Simulation summary

* EtOH adsorbed on bare tetragonal SrTiO3(001), SrO-ended, coverage 0.83 per nm², reacted: split into C2H5O (on Sr) and H (on O), 1 O-H bond opened: r²SCAN+rVV10 (remark: the real surface's reconstruction is left out) shortest bond from adsorbate O to surface Sr 2.54 Å, shortest bond from adsorbate H to surface O 0.98 Å, shortest hydrogen bond (O-H···O, from the surface's H to the acceptor) 1.64 Å